Q: What does HSE06 give for V_O defect in amorphous In-Al oxide, In/Al = 2/1 (electron chemical potential at the CBM, 10 sampled sites that can bind excess electrons) (remark: a learned potential made the glass; not checked against measurements)?
A: The fraction of sites for which q = +2 is the stable charge state is 60 % and the fraction of sites for which q = 0 is the stable charge state is 40 %.

Task: estimate the r²SCAN result for V_O defect in amorphous In-La oxide, In/La = 5/1 (electron chemical potential at the CBM, 12 sampled sites that can bind excess electrons) (remark: a learned potential made the glass; not checked against measurements).
Answer: fraction of sites for which q = +2 is the stable charge state 92 % and fraction of sites for which q = 0 is the stable charge state 8 %

Task: estimate the HSE06 result for V_O in amorphous In-Si-Zn-O (In:Si:Zn = 3:1:2 at. ratio) (electron chemical potential at the CBM, 23 sampled sites that can bind excess electrons) (remark: a learned potential made the glass; not checked against measurements).
Answer: fraction of sites for which q = +2 is the stable charge state 57 % and fraction of sites for which q = 0 is the stable charge state 43 %

Task: estimate the r²SCAN result for an O vacancy in amorphous In2O3 (in cells of 150 atoms) (electron chemical potential at the CBM, 16 sampled sites that can bind excess electrons) (remark: a learned potential made the glass; not checked against measurements).
Answer: fraction of sites for which q = +2 is the stable charge state 100 %